MACE-MPA-0 (machine-learned potential) gives the (110) surface of YTi2Ru3 (space group P4/mmm, #123) (6.6 Å slab) a surface energy of 1.83 J/m2.

r2SCAN+D3(BJ)-ATM predicts that the (100) surface of Ag2Zn8Ga (space group C2/m, #12) (20.1 Å slab) has a surface energy of 1.28 J/m2.

Experiment gives undoped CdSiP2 (I-42d) a band gap of 2.2 eV. DFT-r2SCAN gives Pb incorporated on the Si sublattice (Pb_Si) in cadmium silicon diphosphide chalcopyrite (1/8 substitution) a calculated widest gap near the Fermi level of 1.475 eV and a calculated gap between filled and empty levels of 1.475 eV.

r2SCAN+D3(BJ) predicts that Hf2PtS2Te2Se2 (space group Cm, #8) has a density of 7.454 g/cm³, a mean distance to the nearest neighbour of 2.570 Å, a lattice constant a of 14.28 Å, a lattice constant b of 3.723 Å, a lattice constant c of 9.254 Å and a β of the conventional cell of 111.2 °.